According to scalar-relativistic CCSD(T), an isolated pair of neutral S and Nb atoms (lowest electronic state found, relative to the separate atoms) (remark: not checked against measurements) has an interaction energy (0.6 Å apart) of 703.8 eV, an interaction energy (0.7 Å apart) of 436.7 eV, an interaction energy (0.8 Å apart) of 280.2 eV, an interaction energy (0.9 Å apart) of 179.6 eV, an interaction energy (1 Å apart) of 113.8 eV and an interaction energy (1.1 Å apart) of 71.95 eV.